Simulation summary

## KP6 in Pm-3m
N12 results
theoretical bandgap energy: 0.00 eV

## ZrCo5 in F-43m, no. 216
DFT (PBEsol) results
magnetic moment per atom: 1.09 μB/atom

## WSiO4 in Pmmm, no. 47, Pmm2 order with 50% unlike pairs
LAK results
remark: doubtful: it includes the strain energy of another functional's geometry
E − E(I41md ordering): -1.323 meV atom⁻¹

## V5ReFe4 in P4/mmm, no. 123
SevenNet-l3i5 (machine-learned potential) results
elastic stiffness coefficient c44: 32.95 GPa
νH: 0.412
vL (polycrystal): 5.299 km/s
transverse sound velocity vt of the polycrystalline aggregate: 2.050 km/s
Debye temperature ΘD from the average sound velocity: 299.1 K

## TaNbCN in C2
r2SCAN meta-GGA results
theoretical bandgap energy: 0.00 eV

## Pb5SnZnSe7 in R3m, +2% uniaxial strain along [0001], other dimensions held
r2SCAN meta-GGA results
average nearest-neighbor distance ⟨dNN⟩: 2.894 Å
min. Zn–1NN distance: 2.632 Å
maximum distance from Zn to its first-shell neighbors: 3.085 Å

## Y3CoScS7 in P63, no. 173
DFT (PBEsol) results
density ρ: 4.111 g cm⁻³
average nearest-neighbor distance ⟨dNN⟩: 2.451 Å
a: 9.381 Å
cell length c: 6.308 Å
avg. NN distance at the Sc site (4 neighbors): 2.392 Å

## Sn5C4O in Immm, no. 71, +3% biaxial strain in the (001) plane
r2SCAN meta-GGA results
theoretical bandgap energy: 0.00 eV

## RuInO4 in P21/c, +3% biaxial strain in the (001) plane
r2SCAN meta-GGA results
atomic volume: 12.2 Å³ per atom

## GaAl4PAs4 in Imm2
r2SCANh results
theoretical bandgap energy: 2.19 eV

## V6MoFe in P4/mmm, no. 123, +1.6% biaxial strain in the (001) plane
PET-OMat-S (machine-learned potential) results
strain-induced change in total energy: 6.797 meV atom⁻¹
mean biaxial stress (tension positive): 5.060 GPa

## NbPt2 in Fd-3m, no. 227, on the lattice of NbNi2
revTPSS results
theoretical bandgap energy: 0.00 eV

## CaFePtSi2 in I-4m2, no. 119
SevenNet-l3i5 (machine-learned potential) results
bulk modulus B: 114 GPa

## ZnIn2GeO6 in R3, no. 146, -1.6% uniaxial strain along [0001]
DFT (PBEsol) results
theoretical minimum direct band gap: 1.649 eV

## TiNiCu2 in P21/m, no. 11
DFT (PBEsol) results
transverse sound velocity vt of the polycrystalline aggregate: 2.501 km/s
Debye temperature ΘD from the average sound velocity: 364.4 K

## Co4NiVS8 in R3m, no. 160, +1% biaxial strain in the (0001) plane
r2SCAN meta-GGA results
magnetic moment per atom: 0.21 μB/atom